DFT results

r2SCAN meta-GGA gives Mn substituting for Cu in HoCu2In (Fm-3m) (1 in 16) (remark: doubtful: the cells may be in different spin or electronic states, so their differences needn't come from the stated change) an energy of substitution of -0.42 eV.
DFT (PBEsol) gives a slab model of the (100) surface of cobalt digermanide (≈7 Å thick, Co → Ni substitution at the outermost Co sites) an average distance from each atom to its closest neighbor of 2.403 Å, a distance between the outermost atomic planes of 5.619 Å and a substituent–host NN distance in the slab of 2.362 Å.